Simulation summary

crystal  symmetry  case  method  work function Φ [eV]
CoNiSi4  R-3m  (11-20) surface, 7.6 Å film  PBE  4.9